Simulation summary

Formula	Symmetry	Case	Method	Result
TiNbO$_4$	I-4m2	uniaxial [001] strain of +3%	MACE-MPA-0 (machine-learned potential)	energy relative to the unstrained structure 3.763 meV per atom; σ (uniaxial, tension positive) 3.133 GPa
ordered AlP$_{0.25}$Sb$_{0.75}$	Pmm2	(001) biaxial strain, ε = -1%	MACE-MPA-0+D3(BJ) (machine-learned potential)	energy relative to the unstrained structure 1.335 meV per atom; mean in-plane stress σ$_∥$ (positive = tensile) -0.820 GPa
Hf$_3$Ge$_2$	P4/mbm	uniaxial [110] strain of +1.2%	PET-MAD-S 1.6 (machine-learned potential)	average volume per atom 18.7 A^3/atom
ordered Al$_{0.5}$Ga$_{1.5}$O$_3$	R3	(0001) biaxial strain, ε = +3%	r2SCAN+D3(BJ)	reciprocal of the direction-averaged inverse hole effective mass 1.678 m₀
NbWS$_4$	-	isolated sheet	DFT-PBEsol	mean nearest-neighbor separation 2.410 Å; thickness t measured between outermost atomic centres 3.125 Å; lattice parameter a 3.235 Å; lattice parameter b 5.618 Å; average of the 3 shortest interatomic distances from the S site 2.427 Å
Ru3Ga	I4/mmm	-	PET-OMat-S (machine-learned potential)	elastic stiffness constant C$_{44}$ 102.7 GPa; VRH Poisson's ratio 0.370
SrH$_4$O$_3$	Pmc2$_1$	(100) biaxial strain, ε = -0.8%	PBE+D3(BJ)	effective mass of electrons 0.48 m₀
omega-niobium	-	-	DFT-PBEsol	lowest zone-centre optic mode frequency (negative when imaginary) -173.3 1/cm
MnFeNi$_6$	P4/mmm	-	DFT-PBEsol	density of states N(E) averaged over approximately E$_F$ ± 0.4 eV 0.902 states/eV per atom; spin polarization near E$_F$ -19.87 %; maximum local spin moment 3.182 μB
ordered MnSe$_{0.5}$Te$_{0.5}$	P-6m2	(11-20) biaxial strain, ε = -1%	BLYP	maximum local spin moment 3.900 μB
Fe$_3$CoTe$_4$	P-4m2	(001) biaxial strain, ε = -1.5%	rev-vdW-DF2	density of states N(E) averaged over approximately E$_F$ ± 0.2 eV 0.866 states/eV per atom; spin polarization near E$_F$ -2.00 %; maximum local spin moment 1.971 μB; energy relative to the unstrained structure 3.652 meV per atom; mean in-plane stress σ$_∥$ (positive = tensile) -1.783 GPa
Sc$_3$In$_2$AlN$_6$	P3m1	(0001) biaxial strain, ε = +1.5%	DFT-PBEsol	reciprocal of the direction-averaged inverse hole effective mass 0.585 m₀; energy relative to the unstrained structure 6.938 meV per atom; mean in-plane stress σ$_∥$ (positive = tensile) 6.692 GPa